Calculated properties

[r2SCAN] Y2O3 [Ia-3], bixbyite-type structure, in tension along [100], other stresses relaxed (remark: past the first instability in r2SCAN): volume change at 20% tensile strain = 9.0 %, volume change at 20.6% tensile strain = 9.2 %, volume change at 21.2% tensile strain = 9.5 %, volume change at 22.5% tensile strain = 9.5 %, volume change at 23.1% tensile strain = 9.5 %, volume change at 23.8% tensile strain = 9.5 %
[r2SCAN] ZrAl3 [I4/mmm], D023 structure, in tension along [001], other stresses relaxed: volume change at 1% tensile strain = 0.7 %, volume change at 2.5% tensile strain = 1.8 %, volume change at 5% tensile strain = 3.6 %, volume change at 7.5% tensile strain = 5.6 %, volume change at 10% tensile strain = 7.6 %, volume change at 12.5% tensile strain = 9.6 %